formula & symmetry & functional & direct optical absorption onset E$_{onset}$ at 1 μm⁻¹ [eV] & calculated offset of the absorption onset above the band gap [eV] & direct optical absorption onset E$_{onset}$ at 10 μm⁻¹ [eV] & coefficient of direct absorption for 589 nm light [per μm] & ideal solar cell efficiency for a 0.5 μm thick absorber with direct absorption only [%] \\
\hline
RaCuP2O7 & P-1 & r2SCAN shifted to the HSE06 gap & 4.37 & 0.04 & 4.58 & 0.00 & 0.0 \\
GaCmTeO6 & P-31c & r2SCAN shifted to the HSE06 gap & 4.73 & 0.15 & 5.53 & 0.00 & 0.0 \\
orthorhombic sodium trichloromercurate & Pnma & r2SCAN+rVV10 shifted to the HSE06 gap & 4.19 & 0.29 & 4.72 & 0.00 & 0.0 \\
triclinic C$_{14}$H$_{11}$ClO$_2$ & P$\bar{1}$ & r2SCAN+rVV10 shifted to the HSE06 gap & 3.30 & 0.03 & 3.39 & 0.00 & 2.0 \\